DFT results

Crystal & Symmetry & Case & Theory & Remark & Result & observed \\
\hline
YGe2TaO6 & Fm-3m & - & mBJ & doubtful & hole effective mass (harmonic mean over directions) 1.832 mₑ & - \\
MnCuAl₂ & P4/mmm & - & LDA & - & magnetic moment per atom 0.52 μ_B/atom & - \\
rock-salt hafnium monocarbide & - & uniaxial strain ∥ [001]: -3% & MACE-MPA-0 (machine-learned potential) & - & lowest zone-center optical phonon frequency (negative if imaginary) 372.2 1/cm & - \\
Cr2OSe & P-4m2 & spins ferromagnetic & LDA & - & magnetic moment per atom 1.41 μ_B/atom & - \\
beta1-trinickel silicide & - & - & PBEsol & - & ⟨v_F⟩ 1.661 10⁵ m/s; Voigt–Reuss–Hill shear modulus 118.2 GPa; VRH-averaged elastic modulus E 304.5 GPa; C11 352.5 GPa; C12 182.9 GPa; C44 147.7 GPa & Young's modulus 139.3 GPa \\
BAl2As2Sb & Cm & - & MACE-MPA-0+D3(BJ) (machine-learned potential) & - & atomic volume 20.9 Å³/atom & - \\
MgScSe2I & I-4m2 & at 6 GPa & GW (G0W0@PBE) & - & calculated bandgap energy 3.15 eV & - \\
NbWMo2Se8 & Pmm2 & -1.6% biaxial strain in the (010) plane & PBE+D3(BJ) & - & atomic volume 19.5 Å³/atom & - \\
Zr₅CuSb₃ & P6₃/mcm & - & PBE & - & atomic volume 20.9 Å³/atom & - \\
chromic oxide & R3̄c & (0001) in-plane biaxial strain of -3% & PBE & - & magnetic moment per atom 0.00 μ_B/atom & - \\
ZrSi₃Ge₄ & Cm & - & PBE+rVV10L & - & calculated bandgap energy 0.00 eV & - \\
HfTiS2Se2 & - & sheet, +0.5% uniaxial strain along a shortest lattice vector & r2SCAN & - & E_vac − E_CBM 5.46 eV & - \\